When the reaction NHN* → N2* + H* on Mo(110) is calculated with harmonic transition-state theory on rev-vdW-DF2 (remark: this method missed its lab check on barriers), the log10 of the rate constant of the forward reaction in s⁻¹ at 200 °C is 2.6, the log10 of the rate constant of the forward reaction in s⁻¹ at 300 °C is 4.5, the log10 of the rate constant of the forward reaction in s⁻¹ at 400 °C is 5.8 and the base-10 logarithm of the per-site reverse rate constant in s⁻¹ at 300 °C and unit coverages is -0.2. When formation of cyclo[C(CH2CH3)CH2CH2CH2CH2]* and H* from cyclo[CH(CH2CH3)CH2CH2CH2CH2]* on the Ru(10-15) facet is calculated with harmonic transition-state theory on r²SCAN+rVV10//rev-vdW-DF2 (remark: the same calculation in rev-vdW-DF2 missed its lab check on barriers), the log10 of the rate constant of the forward reaction in s⁻¹ at 200 °C is 8.8, the log10 of the rate constant of the forward reaction in s⁻¹ at 300 °C is 9.4, the log10 of the rate constant of the forward reaction in s⁻¹ at 400 °C is 9.9, the base-10 logarithm of the per-site reverse rate constant in s⁻¹ at 300 °C and unit coverages is 4.8 and the log10 of the reaction probability per gas-surface collision at 300 °C is 0.0.